monoclinic Ba$_5$Zr$_2$P$_3$ (space group #14)
functional: r²SCAN
magnetic moment: 0.00 Bohr magnetons per atom

(311) γ-Ge$_3$N$_4$ surface (space group #227)
functional: r²SCAN
surface energy: 2.13 J/m2

orthorhombic Co$_3$Ga$_2$Ge (space group #65)
functional: r²SCAN
maximum on-site magnetic moment: 0.76 μ_B
net magnetization: 0.32 T
magnitude of the spin polarization at the Fermi level: 24 %
energy by which FM order is favored over the best competing order: 18 meV per magnetic atom

hexagonal MnBe$_2$ (space group #194), double counting: fixed, bands: pbesol, kelvin: 600
functional: PBEsol+DMFT at 600 K with a fixed double counting, paramagnetic
paramagnetic DMFT band gap: 0.0 eV
DMFT mass enhancement: 2.86
coefficient of the T-linear electronic heat capacity per formula unit in DMFT: 17.3 mJ/(mol K²)
largest long-time local moment (z component, paramagnetic DMFT): 1.38 μ_B
largest equal-time local moment along one axis in DMFT: 2.39 μ_B

hexagonal MnCo$_3$ (space group #194)
functional: r²SCAN
volume: 11.5 Å3/atom

tetragonal Fr$_2$HgO$_2$ (space group #136)
functional: r²SCAN
modulus of rigidity (G): 3 GPa
Young's modulus: 9 GPa

monoclinic Cu$_2$Al$_2$O$_5$ (space group #13)
functional: r²SCAN
formation energy per atom: -2.14 eV/atom

rhombohedral Lu$_2$CoRu$_3$ (space group #166)
functional: r²SCAN
volume: 16.4 Å3/atom

trigonal ZrSn$_2$Se$_6$ (space group #164)
functional: r2SCAN+rVV10
formation energy per atom: -0.82 eV/atom

hexagonal Cu$_5$C$_2$S (space group #186)
functional: r²SCAN
crystallographic density D$_x$: 6.46 g cm⁻³
energy relative to the most stable decomposition products: 282 meV atom⁻¹
E$_{coh}$: 4.51 eV/atom
density of states at the Fermi energy: 0.24 per eV per atom

Mn2F5 (space group C2/m)
functional: r2SCAN+U
modulus of rigidity (G): 24 GPa
Young's modulus: 66 GPa

monoclinic Rb$_2$Na$_2$InTi$_4$SbTe$_8$ (space group #8), double counting: fixed, kelvin: 300
functional: PBEsol+DMFT at 300 K with a fixed double counting
minimum of the magnetic-ion character at the VBM and at the CBM (DMFT, 0 if gapless or if the gap is set by a wide band): 0.00 %

orthorhombic Cu$_2$CoScO$_5$ (space group #33)
functional: r2SCAN+U
maximum on-site magnetic moment: 1.79 μ_B
net magnetization: 0.00 T

cubic Co$_{10}$AlB$_3$ (space group #225)
functional: r²SCAN
bulk modulus B: 223 GPa

La5CoGa2 (space group Pbam)
functional: r²SCAN
calculated VBM–CBM gap: 0.00 eV

PdF2-type CoF$_2$
functional: r2SCAN+U
formation energy per atom: -2.34 eV/atom
lab value: CoF2 (P42/mnm): formation enthalpy -159 kcal/mol (single crystal, 298 K)

Y2FeC (space group C2/m)
functional: r²SCAN
bulk modulus B: 67 GPa

trigonal In$_2$S$_3$ (space group #156), without spin polarization
functional: r2SCAN+rVV10
crystallographic density D$_x$: 4.46 g cm⁻³
E$_{coh}$: 3.64 eV/atom
lab value: In2S3 (I41/amd): density 4.63 g/cm³, cohesive energy 3.45 eV per atom (heats of formation)

monoclinic YRhWO$_6$ (space group #14)
functional: r²SCAN
crystallographic density D$_x$: 7.03 g cm⁻³
energy relative to the most stable decomposition products: 49 meV atom⁻¹
E$_{coh}$: 6.22 eV/atom

Ti2MoMn (space group Fm-3m), double counting: fixed, bands: r2scan, kelvin: 600
functional: r2SCAN+DMFT at 600 K with a fixed double counting
minimum of the magnetic-ion character at the VBM and at the CBM (DMFT, 0 if gapless or if the gap is set by a wide band): 0.00 %

MoBO3 (space group R-3c)
functional: r²SCAN
volume: 10.0 Å3/atom

monoclinic Cu$_3$(PO$_4$)$_2$ (space group #14)
functional: HSE
calculated VBM–CBM gap: 3.86 eV

MgPd5P4 (space group I4/mcm)
functional: r2SCAN+rVV10
crystallographic density D$_x$: 7.34 g cm⁻³
energy relative to the most stable decomposition products: 49 meV atom⁻¹
E$_{coh}$: 4.35 eV/atom
density of states at the Fermi energy: 0.25 per eV per atom

Ba2TiVO6 (space group I41/amd), double counting: following, bands: r2scan, kelvin: 600
functional: r2SCAN+DMFT at 600 K, paramagnetic
paramagnetic DMFT band gap: 0.0 eV
largest long-time local moment (z component, paramagnetic DMFT): 0.74 μ_B
largest equal-time local moment along one axis in DMFT: 1.57 μ_B

tetragonal Zn$_2$ZrO$_4$ (space group #91)
functional: r²SCAN
formation energy per atom: -2.45 eV/atom

Mn2CN (space group P-4m2)
functional: r²SCAN
volume: 10.9 Å3/atom

CuC5 (space group P-3m1)
functional: r2SCAN+rVV10
volume: 6.6 Å3/atom

Na2AuAs (space group Cmcm)
functional: AFQMC on cohesion (against r2SCAN+rVV10)
cohesive energy correction ΔE$_{coh}$ from AFQMC: -0.14 eV/atom

tetragonal Ba$_2$Au (space group #123)
functional: r²SCAN
formation energy per atom: -0.55 eV/atom

Nb3In (space group P4/mmm)
functional: r²SCAN
magnetic moment: 0.00 Bohr magnetons per atom

CsSrI3 (space group Cmcm), (010) surface
functional: r²SCAN
surface energy: 0.20 J/m2

monoclinic CuPI$_5$ (space group #4)
functional: r2SCAN+rVV10
formation energy per atom: -0.08 eV/atom